* PrCoSi (space group P4/nmm): r2SCAN+rVV10 rms vibrational amplitude of praseodymium along a single axis at T = 0 K 0.034 Å, rms vibrational amplitude of cobalt along a single axis at T = 0 K 0.040 Å, rms vibrational amplitude of silicon along a single axis at T = 0 K 0.048 Å
* La3Si2O8Cl (space group C2/c): DFT (r2SCAN) rms vibrational amplitude of lanthanum along a single axis at T = 0 K 0.034 Å, rms vibrational amplitude of silicon along a single axis at T = 0 K 0.041 Å, rms vibrational amplitude of oxygen along a single axis at T = 0 K 0.058 Å, rms vibrational amplitude of chlorine along a single axis at T = 0 K 0.072 Å
* L21 Fe2TaAl: DFT (r2SCAN) rms vibrational amplitude of iron along a single axis at T = 0 K 0.035 Å, rms vibrational amplitude of tantalum along a single axis at T = 0 K 0.025 Å, rms vibrational amplitude of aluminum along a single axis at T = 0 K 0.044 Å
* Ge1 Hg2 O4 (space group Fddd, #70): r2SCAN+rVV10 rms vibrational amplitude of mercury along a single axis at T = 0 K 0.036 Å, rms vibrational amplitude of germanium along a single axis at T = 0 K 0.038 Å, rms vibrational amplitude of oxygen along a single axis at T = 0 K 0.063 Å
* Sr2GdO4 (strontium gadolinium oxide) (space group Pbam, #55): DFT (r2SCAN) rms vibrational amplitude of strontium along a single axis at T = 0 K 0.039 Å, rms vibrational amplitude of gadolinium along a single axis at T = 0 K 0.031 Å, rms vibrational amplitude of oxygen along a single axis at T = 0 K 0.061 Å
* Al6 O12 Se1 Sr4 (space group I-43m, #217): DFT (r2SCAN) rms vibrational amplitude of strontium along a single axis at T = 0 K 0.045 Å, rms vibrational amplitude of aluminum along a single axis at T = 0 K 0.044 Å, rms vibrational amplitude of oxygen along a single axis at T = 0 K 0.062 Å, rms vibrational amplitude of selenium along a single axis at T = 0 K 0.050 Å
* BiInTe (bismuth indium telluride) (space group Pnma, #62): r2SCAN+rVV10 rms vibrational amplitude of bismuth along a single axis at T = 0 K 0.039 Å, rms vibrational amplitude of indium along a single axis at T = 0 K 0.045 Å, rms vibrational amplitude of tellurium along a single axis at T = 0 K 0.042 Å
* TaW intermetallic (space group Fd-3m, #227): DFT (r2SCAN) rms vibrational amplitude of tantalum along a single axis at T = 0 K 0.026 Å, rms vibrational amplitude of tungsten along a single axis at T = 0 K 0.026 Å
* Ba(OH)2·H2O (space group Pmc2_1, #26): r2SCAN+rVV10 rms vibrational amplitude of barium along a single axis at T = 0 K 0.039 Å, rms vibrational amplitude of oxygen along a single axis at T = 0 K 0.074 Å, rms vibrational amplitude of hydrogen along a single axis at T = 0 K 0.141 Å
* Ag3AsO4 (space group C2/c): DFT (r2SCAN) rms vibrational amplitude of silver along a single axis at T = 0 K 0.048 Å, rms vibrational amplitude of arsenic along a single axis at T = 0 K 0.040 Å, rms vibrational amplitude of oxygen along a single axis at T = 0 K 0.065 Å
* tetragonal magnesium orthotitanate: DFT (r2SCAN) rms vibrational amplitude of magnesium along a single axis at T = 0 K 0.049 Å, rms vibrational amplitude of titanium along a single axis at T = 0 K 0.039 Å, rms vibrational amplitude of oxygen along a single axis at T = 0 K 0.052 Å
* potassium disulfide (space group P-62m, #189): r2SCAN+rVV10 rms vibrational amplitude of potassium along a single axis at T = 0 K 0.064 Å, rms vibrational amplitude of sulfur along a single axis at T = 0 K 0.064 Å
* B2 nickel beryllide: DFT (r2SCAN) rms vibrational amplitude of nickel along a single axis at T = 0 K 0.038 Å, rms vibrational amplitude of beryllium along a single axis at T = 0 K 0.064 Å
* αII-vanadyl phosphate: r2SCAN+rVV10 rms vibrational amplitude of vanadium along a single axis at T = 0 K 0.039 Å, rms vibrational amplitude of phosphorus along a single axis at T = 0 K 0.041 Å, rms vibrational amplitude of oxygen along a single axis at T = 0 K 0.059 Å
* Ca(SCN)2·4H2O (space group P3_221, #154): r2SCAN+rVV10 rms vibrational amplitude of calcium along a single axis at T = 0 K 0.056 Å, rms vibrational amplitude of carbon along a single axis at T = 0 K 0.071 Å, rms vibrational amplitude of oxygen along a single axis at T = 0 K 0.079 Å, rms vibrational amplitude of nitrogen along a single axis at T = 0 K 0.084 Å, rms vibrational amplitude of hydrogen along a single axis at T = 0 K 0.156 Å, rms vibrational amplitude of sulfur along a single axis at T = 0 K 0.067 Å
* Sr2MgPtO6 (strontium magnesium platinum oxide) (space group R-3, #148): DFT (r2SCAN) rms vibrational amplitude of strontium along a single axis at T = 0 K 0.042 Å, rms vibrational amplitude of magnesium along a single axis at T = 0 K 0.048 Å, rms vibrational amplitude of platinum along a single axis at T = 0 K 0.026 Å, rms vibrational amplitude of oxygen along a single axis at T = 0 K 0.061 Å
* BaRh2P2 (barium rhodium phosphide) (space group I4/mmm, #139): DFT (r2SCAN) rms vibrational amplitude of barium along a single axis at T = 0 K 0.041 Å, rms vibrational amplitude of rhodium along a single axis at T = 0 K 0.035 Å, rms vibrational amplitude of phosphorus along a single axis at T = 0 K 0.048 Å
* Ba3CrNb2O9 (barium chromium niobium oxide) (space group P-3m1, #164): r2SCAN+U rms vibrational amplitude of barium along a single axis at T = 0 K 0.034 Å, rms vibrational amplitude of chromium along a single axis at T = 0 K 0.036 Å, rms vibrational amplitude of niobium along a single axis at T = 0 K 0.030 Å, rms vibrational amplitude of oxygen along a single axis at T = 0 K 0.056 Å
* Al3 Ca2 H3 O8 (space group Cmce, #64): DFT (r2SCAN) rms vibrational amplitude of calcium along a single axis at T = 0 K 0.050 Å, rms vibrational amplitude of aluminum along a single axis at T = 0 K 0.044 Å, rms vibrational amplitude of oxygen along a single axis at T = 0 K 0.059 Å, rms vibrational amplitude of hydrogen along a single axis at T = 0 K 0.141 Å
* YCoF5 (space group C2/c): r2SCAN+U rms vibrational amplitude of yttrium along a single axis at T = 0 K 0.036 Å, rms vibrational amplitude of cobalt along a single axis at T = 0 K 0.041 Å, rms vibrational amplitude of fluorine along a single axis at T = 0 K 0.070 Å
* CaY2S4 (calcium yttrium sulfide) (space group Pnma, #62): DFT (r2SCAN) rms vibrational amplitude of calcium along a single axis at T = 0 K 0.054 Å, rms vibrational amplitude of yttrium along a single axis at T = 0 K 0.040 Å, rms vibrational amplitude of sulfur along a single axis at T = 0 K 0.052 Å
* Sr2AgF6 (space group Cmce): DFT (r2SCAN) rms vibrational amplitude of silver along a single axis at T = 0 K 0.040 Å, rms vibrational amplitude of strontium along a single axis at T = 0 K 0.040 Å, rms vibrational amplitude of fluorine along a single axis at T = 0 K 0.067 Å
* In2O(PO4) (space group P-1): DFT (r2SCAN) rms vibrational amplitude of indium along a single axis at T = 0 K 0.035 Å, rms vibrational amplitude of phosphorus along a single axis at T = 0 K 0.039 Å, rms vibrational amplitude of oxygen along a single axis at T = 0 K 0.056 Å
* ScInO3 (scandium indium oxide) (space group R-3, #148): DFT (r2SCAN) rms vibrational amplitude of scandium along a single axis at T = 0 K 0.040 Å, rms vibrational amplitude of indium along a single axis at T = 0 K 0.032 Å, rms vibrational amplitude of oxygen along a single axis at T = 0 K 0.054 Å